DFT results

When Cs2MnAuS4 (space group Amm2) is calculated with r2SCAN+rVV10, the sizes of spin moments (with spin-orbit coupling, Mn) is 3.55 μB.